Relaxed structures from a DFT study of Li on Mg's site next to Sc on Mg's site in MgO (Fm-3m)

They can include metastable forms and reference structures, such as a clean host or a free molecule. Learned potentials proposed many of the starting structures, and made any amorphous part.

A periodic cell (LiMg78O80Sc, charge +1, net moment 1 μB), relaxed in HSEsol:
160
Lattice="4.1752 8.3503 -8.3503 8.3503 8.3503 4.1752 8.3503 -8.3503 4.1752" pbc="T T T"
O 8.351 4.173 -6.258
Mg 4.171 6.271 -6.282
O 6.261 6.262 -6.261
Mg 8.348 6.26 -6.259
Mg 6.239 8.345 -6.267
O 8.351 8.349 -6.26
Mg 8.356 10.435 -6.252
O 8.341 2.091 -4.174
Mg 10.396 2.066 -4.172
Mg 4.175 4.182 -4.18
O 6.258 4.174 -4.171
Mg 8.342 4.174 -4.175
O 10.456 4.164 -4.175
Mg 12.513 4.287 -4.165
O 4.172 6.262 -4.175
Mg 6.257 6.263 -4.176
O 8.352 6.258 -4.175
Mg 10.426 6.278 -4.176
O 12.524 6.286 -4.173
O 6.262 8.349 -4.173
Mg 8.343 8.35 -4.179
O 10.436 8.352 -4.176
O 8.347 10.437 -4.176
Mg 10.436 10.439 -4.177
O 12.524 10.436 -4.174
O 10.431 12.519 -4.178
Mg 12.522 12.515 -4.172
Li 12.474 16.515 -4.122
Mg 6.281 -0.003 -2.087
O 8.352 -0.001 -2.087
Mg 10.459 -0.001 -2.108
O 12.528 0.013 -2.067
O 2.076 2.078 -2.076
Mg 4.208 2.112 -2.088
O 6.262 2.084 -2.086
Mg 8.35 2.084 -2.084
O 10.445 2.089 -2.094
O 14.606 2.085 -2.091
O 4.166 4.172 -2.082
Mg 6.267 4.179 -2.087
O 8.353 4.173 -2.089
Mg 10.434 4.166 -2.089
O 12.524 4.165 -2.105
Mg 14.613 4.175 -2.077
O 6.261 6.261 -2.086
Mg 8.345 6.257 -2.093
O 10.44 6.262 -2.09
Mg 12.526 6.277 -2.081
O 14.607 6.259 -2.089
Mg 16.702 6.263 -2.084
O 8.352 8.347 -2.09
O 16.697 8.349 -2.088
Mg 10.436 8.353 -2.104
O 12.522 8.352 -2.084
Mg 14.617 8.353 -2.09
Mg 8.347 10.44 -2.096
O 10.436 10.434 -2.087
Mg 12.527 10.441 -2.091
O 14.61 10.435 -2.084
Mg 16.695 10.434 -2.089
Mg 10.439 12.531 -2.097
O 12.523 12.518 -2.08
Mg 14.608 12.52 -2.083
Mg 12.521 2.065 -2.046
O 10.431 -4.178 0.008
Mg 6.268 -2.093 0.003
O 8.351 -2.095 0.006
Mg 10.441 -2.083 -0.004
O 2.133 0.004 -0.005
Mg 4.213 -0.009 0.032
O 6.266 -0.004 -0.002
Mg 8.358 0.001 -0.004
O 10.438 -0.001 0.001
Mg 12.523 -0.004 0.009
Mg 2.125 2.085 0.039
O 4.179 2.087 -0.003
Mg 6.271 2.089 0.004
O 8.352 2.086 -0.003
Mg 10.435 2.081 0.003
O 12.525 2.091 0.009
Mg 14.614 2.083 0.005
Mg 4.185 4.177 0.005
O 6.262 4.174 0
Mg 8.348 4.17 0
O 10.441 4.173 0
Mg 12.526 4.168 0.006
O 14.609 4.174 -0.001
Mg 16.704 4.177 0
Mg 10.433 6.232 -0.027
Mg 6.259 6.26 0.001
O 8.355 6.261 0.002
O 12.52 6.261 0.003
Mg 14.618 6.259 0
O 16.701 6.263 -0.001
Mg 18.807 6.271 0.002
Mg 8.318 8.342 -0.038
O 10.44 8.349 0.01
O 14.609 8.348 0.003
Mg 16.694 8.347 0
Mg 12.549 8.351 -0.021
O 18.769 8.364 -0.004
O 12.517 10.434 0.01
Mg 14.614 10.44 -0.001
Mg 10.439 10.463 -0.033
O 8.356 8.355 2.042
Mg 6.252 -4.176 2.088
O 8.349 -4.196 2.117
Mg 10.436 -4.164 2.088
O 6.266 -2.091 2.091
Mg 8.35 -2.068 2.081
O 10.431 -2.092 2.094
Mg 12.524 -2.087 2.088
Mg 6.268 0.002 2.093
O 8.35 0.002 2.086
Mg 10.438 0.003 2.088
O 12.523 -0.003 2.091
Mg 14.605 -0.003 2.082
O 6.262 2.085 2.086
Mg 8.35 2.085 2.087
O 10.438 2.084 2.089
Mg 12.524 2.084 2.091
O 14.613 2.086 2.089
Mg 6.26 4.169 2.091
O 8.352 4.167 2.081
Mg 10.435 4.154 2.092
O 12.524 4.175 2.09
Mg 14.618 4.169 2.088
O 16.701 4.175 2.087
Mg 8.314 6.237 2.108
Mg 12.554 6.232 2.093
O 6.26 6.262 2.087
O 10.436 6.266 2.09
O 14.614 6.262 2.089
Mg 16.708 6.264 2.084
O 18.79 6.263 2.086
Sc 10.403 8.343 2.122
O 12.516 8.348 2.086
O 8.352 -6.252 4.173
O 10.406 -4.197 4.176
Mg 10.444 -2.068 4.178
O 12.517 -2.096 4.177
Mg 8.351 0.012 4.174
O 10.438 0.002 4.177
Mg 12.527 0 4.178
O 14.609 -0.002 4.175
Mg 10.438 2.085 4.177
O 12.527 2.087 4.178
Mg 14.603 2.084 4.169
O 16.703 2.087 4.171
O 10.443 4.167 4.176
Mg 12.524 4.17 4.18
O 14.617 4.172 4.18
Mg 16.698 4.177 4.164
O 8.355 6.209 4.171
Mg 10.417 6.237 4.212
O 12.524 6.26 4.174
Mg 16.661 2.086 6.225
O 12.519 -4.178 6.258
Mg 14.618 -0.005 6.285
O 14.616 2.086 6.269

A periodic cell (LiMg78O80Sc), relaxed in HSEsol:
160
Lattice="4.1752 8.3503 -8.3503 8.3503 8.3503 4.1752 8.3503 -8.3503 4.1752" pbc="T T T"
O 8.347 4.176 -6.261
Mg 4.169 6.292 -6.287
O 6.263 6.262 -6.259
Mg 8.346 6.263 -6.258
Mg 6.229 8.35 -6.27
O 8.351 8.35 -6.256
Mg 8.346 10.438 -6.258
O 8.344 2.092 -4.174
Mg 10.462 2.059 -4.17
Mg 4.175 4.186 -4.18
O 6.26 4.175 -4.171
Mg 8.353 4.171 -4.174
O 10.431 4.181 -4.175
Mg 12.52 4.179 -4.17
O 4.173 6.258 -4.168
Mg 6.256 6.265 -4.176
O 8.348 6.263 -4.173
Mg 10.434 6.261 -4.176
O 12.523 6.266 -4.174
O 6.266 8.35 -4.168
Mg 8.343 8.35 -4.178
O 10.436 8.35 -4.173
O 8.348 10.438 -4.173
Mg 10.434 10.44 -4.176
O 12.523 10.435 -4.174
O 10.431 12.52 -4.175
Mg 12.52 12.522 -4.17
Li 12.459 0 -4.11
Mg 6.279 0 -2.086
O 8.345 0 -2.082
Mg 10.463 0 -2.112
O 2.085 2.083 -2.086
Mg 4.2 2.115 -2.082
O 6.26 2.086 -2.085
Mg 8.356 2.084 -2.09
O 10.435 2.09 -2.085
Mg 12.52 2.059 -2.112
O 14.614 2.088 -2.084
O 4.171 4.175 -2.086
Mg 6.266 4.18 -2.086
O 8.349 4.175 -2.085
Mg 10.44 4.165 -2.094
O 12.524 4.182 -2.08
Mg 14.608 4.177 -2.082
O 16.697 4.175 -2.086
O 6.262 6.263 -2.085
Mg 8.345 6.258 -2.092
O 10.436 6.266 -2.086
Mg 12.526 6.259 -2.089
O 14.609 6.265 -2.084
Mg 16.701 6.265 -2.082
O 8.352 8.35 -2.087
Mg 10.436 8.35 -2.102
O 12.522 8.35 -2.085
Mg 14.618 8.35 -2.09
Mg 8.345 10.443 -2.092
O 10.436 10.435 -2.086
Mg 12.526 10.442 -2.089
O 14.609 10.436 -2.084
Mg 16.701 10.435 -2.081
Mg 10.439 12.536 -2.094
O 12.524 12.519 -2.08
Mg 14.608 12.524 -2.082
O 12.526 0 -2.04
O 10.436 -4.175 0.004
Mg 6.266 -2.091 0.004
O 8.348 -2.088 0.001
Mg 10.44 -2.081 -0.004
O 2.147 0 -0.006
Mg 4.204 0 0.033
O 6.262 0 0
Mg 8.357 0 -0.003
O 10.431 0 0.006
Mg 12.521 0 -0.001
Mg 2.056 2.1 0.038
O 4.173 2.089 -0.002
Mg 6.266 2.092 0.004
O 8.348 2.088 0.001
Mg 10.44 2.081 -0.004
O 12.524 2.092 0.007
Mg 14.607 2.085 -0.001
Mg 4.172 4.178 0.006
O 6.26 4.176 0.001
Mg 8.347 4.172 0.001
O 10.436 4.175 0.004
Mg 12.525 4.165 -0.005
O 14.611 4.176 0.004
Mg 16.703 4.18 0.001
Mg 10.432 6.235 -0.026
Mg 6.258 6.264 0.003
O 8.353 6.261 0.001
O 12.519 6.266 0.008
Mg 14.617 6.259 0
O 16.694 6.258 0.002
Mg 18.813 6.291 0.005
Mg 8.317 8.35 -0.029
O 10.442 8.35 0.009
Mg 12.547 8.35 -0.02
O 14.609 8.35 0.004
Mg 16.704 8.35 0.002
O 18.741 8.35 -0.001
O 12.519 10.435 0.008
Mg 14.617 10.441 0
Mg 10.432 10.466 -0.026
O 8.356 8.35 2.028
Mg 6.257 -4.173 2.093
O 8.35 -4.169 2.083
Mg 10.433 -4.157 2.092
O 6.26 -2.086 2.088
Mg 8.349 -2.085 2.087
O 10.436 -2.085 2.09
Mg 12.524 -2.085 2.088
Mg 6.265 0 2.094
O 8.347 0 2.089
Mg 10.437 0 2.087
O 12.523 0 2.091
Mg 14.604 0 2.083
O 6.26 2.086 2.088
Mg 8.349 2.085 2.087
O 10.436 2.086 2.09
Mg 12.524 2.085 2.088
O 14.612 2.088 2.09
Mg 6.257 4.174 2.093
O 8.35 4.169 2.083
Mg 10.433 4.158 2.092
O 12.521 4.176 2.089
Mg 14.616 4.17 2.089
O 16.7 4.175 2.09
Mg 12.55 6.235 2.093
O 6.259 6.262 2.086
Mg 8.312 6.25 2.119
O 10.436 6.268 2.089
O 14.611 6.264 2.09
Mg 16.707 6.266 2.085
O 18.786 6.261 2.09
Sc 10.395 8.351 2.13
O 12.517 8.35 2.084
O 8.354 -6.211 4.171
O 10.441 -4.169 4.175
Mg 10.438 -2.085 4.178
O 12.524 -2.087 4.177
Mg 8.351 0 4.174
O 10.435 0 4.177
Mg 12.527 0 4.179
O 14.607 0 4.174
Mg 10.438 2.085 4.178
O 12.524 2.088 4.177
Mg 14.609 2.087 4.178
O 16.703 2.089 4.177
O 10.441 4.169 4.175
Mg 12.523 4.173 4.181
O 14.611 4.175 4.176
Mg 16.697 4.178 4.176
O 8.354 6.211 4.171
Mg 10.406 6.25 4.213
O 12.524 6.261 4.173
O 12.518 0 6.259
Mg 14.62 0 6.295
O 14.609 2.088 6.262
Mg 16.662 2.1 6.294
